Calculated properties

Pt3PdGeSi3 (Pm), Sb substituting for Si (next to 1 Pd, 5 Pt and 2 Si), 1 in 12 / DFT (PBE) / density of states within about 0.4 eV of the Fermi level: 0.274 states/eV per atom